Simulation summary

## wurtzite gallium(III) nitride (space group P6_3mc), Cl-on-N substitution (Cl_N), charge +2, C3v symmetry
PBEsol at r2SCAN's lattice results
mean distance from Cl to 4 Ga neighbours (for the defect's Cl, 72-site cell, one k-point): 2.366 Å